Crystal & Case & Functional & Remark & Result \\
\hline
vacuum-separated Hf$_{0.5}$Zr$_{0.5}$O$_2$ (111) slab containing 5 cation planes and constructed from the non-centrosymmetric orthorhombic structure (space group Pca2_1) & polar c axis, layer-by-layer Hf/Zr ordering, OH⁻ and H⁺ adsorbed on the positive and negative faces respectively, each at 1 per 45 Å² & one-shot HSE06 on r²SCAN+rVV10 orbitals and geometries & not checked against measurements & surface energy σ (mean of both faces, relative to the crystal and free H2O at 0 K) 0.95 J/m²; E − E$_{ref}$ (ref.: bulk monoclinic P21/c with isolated H$_2$O at 0 K) 334.5 meV per cation; total energy of the corresponding bulk phase relative to the bulk m-phase (P21/c) 66.1 meV per cation; H$_2$O uptake energy of the bare film, normalised to the number of charge pairs placed on its faces (negative if favourable) -1.971 eV \\
a free-standing (110) film of 8 cation layers cut from monoclinic (P21/c) HfO2 & at -1.5% biaxial strain, bare & r²SCAN+rVV10 & not checked against measurements & surface energy σ (mean of both faces, relative to the equally strained crystal) 1.98 J/m²; energy above the unstrained bulk P21/c phase 585.4 meV per cation; parent-crystal energy at the film's strain, referenced to the bulk monoclinic P21/c phase at zero strain 17.5 meV per cation; magnitude of the vacuum-level step across the film 0.00 eV \\
vacuum-separated ZrO$_2$ (101) slab containing 8 cation planes and constructed from the non-centrosymmetric orthorhombic structure (space group Pca2_1) & P along c, 1 Cl⁻ added to the P+ surface and 1 H⁺ to the P− surface per 37 Å² & r²SCAN+rVV10 & not checked against measurements & surface energy σ (mean of both faces, relative to the crystal and free HCl at 0 K) 1.31 J/m²; E − E$_{ref}$ (ref.: bulk monoclinic P21/c with isolated HCl at 0 K) 412.7 meV per cation; total energy of the corresponding bulk phase relative to the bulk m-phase (P21/c) 34.8 meV per cation; HCl uptake energy of the bare film, normalised to the number of charge pairs placed on its faces (negative if favourable) -3.874 eV \\